[HSE] Ba2VS4 (P21/m), (010) surface, ending in half a plane of S over Ba2VS2 and 2 S, from the bulk band edges: ionization potential (IP) = 5.35 eV
[r2SCAN with HSE06 band edges] ZnCd4S5 (R3m), zinc-on-cadmium antisite defect, 3a position (0, 0, 0.2), optimal growth conditions for forming this defect: formation energy E_f of the defect with charge +2 for a Fermi level at the top of the valence band = 0.88 eV, formation energy E_f of the defect with charge 0 for a Fermi level at the top of the valence band = -0.02 eV
[HSE] molybdenite (molybdenum disulphide) (P6_3/mmc), vacant molybdenum site: charge-state transition level (-/0) referenced to the VBM = 0.20 eV, charge-state transition level (-/0) under the CBM = 1.24 eV, charge-state transition level (2-/-) referenced to the VBM = 0.82 eV, charge-state transition level (2-/-) under the CBM = 0.62 eV
[r²SCAN] SnNiLa (Pnma), dilute solid solution of magnesium (remark: it replaces Ni; with a chemical potential of -0.09 eV for the replaced atom): enthalpy of dissolution of the solute from its elemental form = 0.44 eV
[r2SCAN with HSE06 band edges] defect-spinel aluminium sulfide, manganese substitutional on aluminum, on the 8e position, fractional coordinates 0, 0.25, 0.2 (remark: further charges may be stable): unpaired-spin count for q = -1 = 5
[r2SCAN with HSE06 band edges] skutterudite Rh2Ge3Se3, vacant rhodium site, 18f (0.0, 0.5, 0.25): zero-phonon line energy E_ZPL for capture of an electron by the defect with charge -1 = 0.50 eV, structural relaxation energy after a defect of charge -1 captures an electron = 0.12 eV, average phonon energy for electron capture in charge state -1 = 18 meV, lower limit of the Huang-Rhys parameter for electron capture at q = -1 = 6.8, classical barrier for nonradiative electron capture in the -1 charge state = 0.30 eV, photoluminescence peak energy for radiative recombination of a conduction-band electron with the defect in charge state -1 = 0.38 eV
[r2SCAN+rVV10] ScInTe2 (R3m), (01-12) surface, ending in Te over Sc, Te and In: workfunction = 4.92 eV
[r2SCAN+rVV10] InSbSeS2 (P21/m): formation energy relative to the convex hull = 123 meV/atom, E_coh per atom = 3.28 eV/atom, density = 4.80 g/cm3, E_form (SOC) = -0.412 eV/atom